β-Si3N4 (0001) with 6.0 NH2 and 6.0 NH per square nanometre, in which 4.0 NH2 per square nanometre have been exchanged for Cl, one impact of a neutral 25 eV Ar atom, target at 0 K, bombarded at normal incidence, line of incidence 1.45 Å from Cl (0.3 Å above the surface) and 1.65 Å from H (0.8 Å deep), depth zero at the highest host atom, negative on the vacuum side by r2SCAN molecular dynamics (remark: one trajectory, not a mean) -> distance from the projectile to the nearest atom at 1.2 fs 3.67 Å, distance from the projectile to the nearest atom at 7.1 fs 3.09 Å, distance from the projectile to the nearest atom at 13 fs 2.54 Å, distance from the projectile to the nearest atom at 19 fs 2.11 Å, distance from the projectile to the nearest atom at 26.7 fs 1.99 Å, distance from the projectile to the nearest atom at 33.9 fs 1.90 Å